Computed values

[RPBE] sulfur diffusing along a symmetric Σ3 (111)[1-10] tilt boundary in FCC copper (remark: the same calculation in r2SCAN missed its lab check): segregation energy from its most stable site in bulk Cu (negative if bound) = -0.01 eV